With PBEsol, we obtain for Si2As3PO14 (P1) (ε_biax = -2% in the (001) plane) a calculated smallest direct gap of 2.877 eV.
Calculations on LiBiO2 (P4mm) with PBE+D3(BJ) (remark: without LO-TO splitting) yield a top optical phonon of 476 cm-1.
With HSE06@PBE, we obtain for Ruddlesden-Popper Sr2HfO4 (I4/mmm) (4 GPa) a calculated smallest direct gap of 5.674 eV.
With r2SCAN, we obtain for InGa2Al3N6 (P3m1) (ε_biax = -2.4% in the (10-10) plane) an energy relative to the unstrained cell of 16.65 meV/atom and a mean in-plane stress, positive in tension of -9.827 GPa.